- 2H-MoSeS (P63mc): r2SCAN+D4 magnetic moment per atom 0.00 μ_B/atom
- Sn2(BF4)F3 (No. 5): r2SCAN+rVV10 magnetic moment per atom 0.00 μ_B/atom
- Ba-Ca-Sn compound BaCaSn (No. 194): DFT (r2SCAN) magnetic moment per atom 0.00 μ_B/atom
- Mn-Ni-Ir compound Mn4NiIr3 (No. 123): DFT (r2SCAN) magnetic moment per atom 0.00 μ_B/atom